{"formula": "single Cl-for-O substitution in amorphous-phase InGaZnO₄", "case": "original site bonds O–Ga 1.86 Å, O–Zn 1.97 Å, O–In 2.21 Å, E_F = E_CBM, chemical potentials from ½Cl₂ and ½O₂", "xc": "HISS", "remark": "a learned potential made the glass; not checked against measurements; one site in one model; includes a lasting rearrangement of the glass", "formation energy in charge state -1 [eV]": 3.77}
{"formula": "a-SiO₂ with a surface OH coverage of 4.1 per nm²", "case": "tetraisopropoxohafnium adsorbed on a full inhibitor layer of acetic acid (bound by AcOH + OH* → C2H3O2* + H2O; 3.4 per nm²), less one molecule per cell,, 1.45 nm² surface unit cell, gas-phase pressure of 10 Pa", "xc": "transition-state theory on r²SCAN+rVV10", "remark": "not checked against measurements; one patch of a glass that a learned potential made; the slab has a lower form; with estimated vibrations", "log10(θ) at adsorption-desorption equilibrium for the intact molecule, 250 °C, reactions ignored": -1.2}